{"formula": "MoS2", "case": "O migration by the vacancy mechanism, bulk 2H, on S's site, paired with a vacancy of S, charge 0", "xc": "r2SCAN", "remark": "At the highest saddle the closed shell isn't the lowest electronic state; If the spin changes on the way, to 2 unpaired electrons, the barrier in r2SCAN could be as low as 2.74 eV; If the spin changes on the way, to 2 unpaired electrons, the barrier in HSE06 could be as low as 2.54 eV; this method missed its lab check", "migration barrier (within the (0 0 1) plane) [eV]": 2.96}